Simulation summary

[HSE06 on r2SCAN geometries] amorphous InGaZnO4 (cooled at 270 K/ps), O atom (bonded to 2 In and 1 Ga; to 2 In, 1 Ga and 1 Zn without the defect; 2.64 Å from the defect) at an O vacancy holding one H (charge -1; as H on metal; the missing O was bonded to 1 In, 1 Ga and 1 Zn; nearest metals Zn at 1.6 Å, In at 2.0 Å, Ga at 2.5 Å, Zn at 3.1 Å and Zn at 3.5 Å) (remark: such values missed their lab check; a learned potential made the glass; it may ionize in a larger cell; metals trap two of the electrons, and in HSE06 such forms are almost never as stable as charge +1; includes a lasting rearrangement of the glass): quadrupole coupling C_Q of ¹⁷O = -2.86 MHz